First-principles data

Task: estimate the DD-PBE0 on HSE06 geometries result for the point defect Ca_i in silicon (charge 0, spin 1, about C3v symmetry, nucleus: Si with 4 Si at 2.33 to 2.49 Å and 1 Ca at 2.82 Å, 2.82 Å from the atom with the most spin, mean of 3 alike) (remark: probably depends on the cell's size).
Answer: N↑ − N↓ in the atom's Voronoi cell 0.068 electrons

Q: What does PBEsol on HSE06 geometries give for S on P's site next to a vacancy of Ga in zinc-blende GaP (space group F-43m) (charge -1, spin 1/2, about Cs symmetry, nucleus: Ga with 4 P at 2.34 to 2.38 Å, 2.34 Å from the atom with the most spin, mean of 2 alike)?
A: The N↑ − N↓ in the atom's Voronoi cell is 0.007 electrons.

Task: estimate the DD-PBE0 on HSE06 geometries result for the point defect Re_Si in beta-silicon nitride (charge +2, spin 1/2, about Cs symmetry, nucleus: Re with 4 N at 1.84 to 1.87 Å, part of the defect and with the most spin).
Answer: N↑ − N↓ in the atom's Voronoi cell 0.662 electrons

Q: What does PBEsol on HSE06 geometries give for Hf on Al's site next to a vacancy of O in theta-Al2O3 (space group C2/m) (charge 0, spin 1/2, on the Al site with 6 O at a mean 1.93 Å and the O site with 3 Al at a mean 1.79 Å, about Cs symmetry, nucleus: Hf with 5 O at 2.07 to 2.27 Å, part of the defect and with the most spin)?
A: The N↑ − N↓ in the atom's Voronoi cell is 0.441 electrons.

Task: estimate the DD-PBE0 on HSE06 geometries result for the point defect Nb_Si in zinc-blende Si0.5Ge0.5 (space group F-43m) (an ordered alloy, charge -1, spin 1, about Td symmetry, nucleus: Nb with 4 Ge at 2.53 Å, part of the defect and with the most spin).
Answer: N↑ − N↓ in the atom's Voronoi cell 1.468 electrons

Q: What does r2SCAN on HSE06 geometries give for a Se_P-V_In pair in indium phosphide (charge -1, spin 1/2, about Cs symmetry, nucleus: P with 4 In at 2.56 to 2.57 Å, 4.05 Å from the atom with the most spin)?
A: The N↑ − N↓ in the atom's Voronoi cell is 0.041 electrons.

Q: What does r2SCAN on HSE06 geometries give for Mg on Si's site in 3C-SiC (space group F-43m) (3C polytype, charge 0, spin 1, about C3v symmetry, nucleus: C with 3 Si at 1.82 Å and 1 Mg at 2.04 Å, 3.44 Å from the atom with the most spin)?
A: The N↑ − N↓ in the atom's Voronoi cell is 0.015 electrons.

Q: What does HSE give for the point defect S_O in rutile tin dioxide (charge +1, spin 1/2, about C2v symmetry, nucleus: Sn with 6 O at 2.03 to 2.07 Å, 4.84 Å from the atom with the most spin) (remark: this charge is never the stable one)?
A: The N↑ − N↓ in the atom's Voronoi cell is 0.000 electrons.

Task: estimate the HSE result for a Fe_Ga-N_i pair in gallium nitride (charge +2, spin 2, about C1 symmetry, nucleus: Fe with 5 N at 1.93 to 2.04 Å, part of the defect and with the most spin) (remark: may be spin-contaminated).
Answer: N↑ − N↓ in the atom's Voronoi cell 3.809 electrons, local s-channel spin population (PAW-sphere projection) 0.026 electrons, p-projected spin magnetization within the atom's PAW sphere 0.080 electrons and d-orbital spin population in the atom's PAW sphere 3.631 electrons

Task: estimate the PBEsol on HSE06 geometries result for a N_O-S_O pair in monoclinic hafnium oxide (charge 0, spin 1/2, on the O site with 4 Hf at a mean 2.20 Å and the O site with 3 Hf at a mean 2.08 Å, about C1 symmetry, nucleus: Hf with 5 O at 2.06 to 2.25 Å, 1 N at 2.18 Å and 1 S at 2.59 Å, 2.18 Å from the atom with the most spin) (remark: this charge is never the stable one).
Answer: N↑ − N↓ in the atom's Voronoi cell 0.005 electrons

Q: What does PBEsol on HSE06 geometries give for the point defect Se_O in bixbyite indium oxide (charge +1, spin 1/2, about C1 symmetry, nucleus: Se with 1 O at 2.36 Å and 4 In at 2.42 to 2.90 Å, part of the defect and with the most spin) (remark: this charge is never the stable one)?
A: The N↑ − N↓ in the atom's Voronoi cell is 0.372 electrons.

Q: What does HSE give for a F_O-Si_Hf pair in hafnon (hafnium silicate) (charge +2, spin 1/2, about C1 symmetry, nucleus: Hf with 8 O at 2.05 to 2.56 Å, 2.15 Å from the atom with the most spin)?
A: The N↑ − N↓ in the atom's Voronoi cell is -0.011 electrons, the p-projected spin magnetization within the atom's PAW sphere is -0.001 electrons and the d-orbital spin population in the atom's PAW sphere is -0.010 electrons.

Task: estimate the HSE result for a Nb_Zr-V_O pair in monoclinic zirconia (charge -2, spin 1/2, on the O site with 4 Zr at a mean 2.21 Å, about C1 symmetry, nucleus: Zr with 6 O at 2.11 to 2.24 Å, 3.12 Å from the atom with the most spin).
Answer: N↑ − N↓ in the atom's Voronoi cell -0.020 electrons, local s-channel spin population (PAW-sphere projection) -0.001 electrons and d-orbital spin population in the atom's PAW sphere -0.016 electrons

Q: What does PBEsol on HSE06 geometries give for the point defect Hg_Ge in rutile germanium dioxide (charge -1, spin 1/2, about D2h symmetry, nucleus: Hg with 6 O at 2.09 to 2.15 Å, part of the defect and with the most spin)?
A: The N↑ − N↓ in the atom's Voronoi cell is 0.285 electrons.

Q: What does r2SCAN on HSE06 geometries give for a F_O-N_O pair in ordered Hf0.5Zr0.5O2 (space group Pc) (polar orthorhombic phase, Hf and Zr in alternate (001) planes, charge -1, spin 1/2, on the O site with 1 Hf and 2 Zr at a mean 2.11 Å and the O site with 2 Hf and 2 Zr at a mean 2.19 Å, about C1 symmetry, nucleus: Hf with 7 O at 2.06 to 2.23 Å, 3.38 Å from the atom with the most spin)?
A: The N↑ − N↓ in the atom's Voronoi cell is 0.022 electrons.

Task: estimate the r2SCAN on HSE06 geometries result for a Ga_As-Te_As pair in gallium arsenide (charge 0, spin 1/2, about Cs symmetry, nucleus: Te with 4 Ga at 2.67 to 2.77 Å, part of the defect, 3.94 Å from the atom with the most spin).
Answer: N↑ − N↓ in the atom's Voronoi cell 0.046 electrons